At the PBEsol on r2SCAN geometries level, vacancy-assisted Sn migration in vanadium aluminum carbide (P6$_{3}$/mmc, hexagonal) (on Al's site, paired with a vacancy of Al) (remark: the same calculation in r2SCAN missed its lab check; diffusion in real samples may be far faster) shows an E$_{a}$ for diffusion, equilibrium c$_{v}$, vs. bulk Al of 3.42 eV. According to r²SCAN, vacancy-assisted Ag migration in trinickel silicide (Pm$\bar{3}$m, cubic) (on Ni's site, paired with a vacancy of Ni, rich limits set by the pure elements or spontaneous vacancies, ignoring other compounds) (remark: this method missed its lab check; an upper bound; diffusion in real samples may be far faster) has a Q with thermal equilibrium vacancies (Ni-rich limit) of 2.49 eV and a Q with thermal equilibrium vacancies (Si-rich limit) of 1.91 eV.